Calculated properties

gas-phase dissociative ionization e⁻ + Nb(tBu)Cl4 → NbCl4 + tBu⁺ + 2 e⁻; r2SCAN-D4//ωB97X-D3(BJ) (remark: not checked against measurements); thermochemical threshold E_th(0 K) 7.89 eV
gas-phase ion-pair formation e⁻ + MoO2H(iPr-amd) → MoO2(iPr-amd)⁺ + H⁻ + e⁻, iPr-amd: N,N'-diisopropylacetamidinato; PBE0-D3(BJ)//ωB97X-D3(BJ) (remark: not checked against measurements); thermochemical threshold E_th(0 K) 8.77 eV
gas-phase dissociative electron attachment e⁻ + MgCp(OSiMe3) → MgCp + OSiMe3⁻; PBE0-D3(BJ)//ωB97X-D3(BJ) (remark: not checked against measurements); thermochemical threshold E_th(0 K) 2.01 eV
gas-phase ion-pair formation e⁻ + Zr(NMe2)3(OSiH3) → Zr(NMe2)2(OSiH3)⁺ + NMe2⁻ + e⁻; B2GP-PLYP-D3(BJ)//ωB97X-D3(BJ) (remark: not checked against measurements); thermochemical threshold E_th(0 K) 8.94 eV